DD-PBE0 on HSE06 geometries gives the Si-vacancy pair (Si(Ga)–V(Ga)) in alpha-GaN (charge -1, spin 1/2, about C1 symmetry, nucleus: Ga with 4 N at 1.92 to 1.95 Å, 1.93 Å from the atom with the most spin) (remark: the isotropic part lacks core polarization) an isotropic ⁶⁹Ga hyperfine coupling a of -91.8 MHz and an axial ⁶⁹Ga hyperfine coupling b (A∥ = a + 2b) of 3.29 MHz.
PBEsol on HSE06 geometries predicts that the N-Zn pair (N(O)–Zn(Ga)) in indium gallium zinc oxide InGaZnO₄ (space group P2/m) (Ga and Zn ordered in rows, charge +3, spin 1/2, on the O site with 1 Ga and 3 In at a mean 2.15 Å, about C1 symmetry, nucleus: Ga with 5 O at 1.85 to 2.23 Å, 3.52 Å from the atom with the most spin) (remark: the isotropic part lacks core polarization) has an isotropic ⁶⁹Ga hyperfine coupling a of 0.96 MHz and an axial ⁶⁹Ga hyperfine coupling b (A∥ = a + 2b) of 0.40 MHz.
DD-PBE0 on HSE06 geometries gives the vacancy-H pair (V(As)–Hᵢ) in zinc-blende GaAs (space group F-43m) (charge +1, spin 1/2, about Cs symmetry, nucleus: Ga with 3 As at 2.46 to 2.48 Å and 1 H at 2.79 Å, with the most spin) (remark: this charge is never the stable one; the isotropic part lacks core polarization) an isotropic ⁶⁹Ga hyperfine coupling a of 1374 MHz and an axial ⁶⁹Ga hyperfine coupling b (A∥ = a + 2b) of 63.0 MHz.
HSE06 predicts that Zn on Ga's site in β-Ga2O3 (space group C2/m) (charge 0, spin 1/2, on the Ga site with 4 O at a mean 1.84 Å, about Cs symmetry, nucleus: Ga with 6 O at 1.93 to 2.14 Å, 4.7 Å from the atom with the most spin, mean of 2 alike) (remark: the isotropic part lacks core polarization) has an isotropic ⁶⁹Ga hyperfine coupling a of -3.62 MHz and an axial ⁶⁹Ga hyperfine coupling b (A∥ = a + 2b) of 0.31 MHz.
PBEsol on HSE06 geometries predicts that interstitial P (Pᵢ) in cubic GaP (charge 0, spin 1/2, about Cs symmetry, nucleus: Ga with 4 P at 2.24 to 2.40 Å, 2.24 Å from the atom with the most spin) (remark: the isotropic part lacks core polarization) has an isotropic ⁶⁹Ga hyperfine coupling a of -39.2 MHz and an axial ⁶⁹Ga hyperfine coupling b (A∥ = a + 2b) of -2.38 MHz.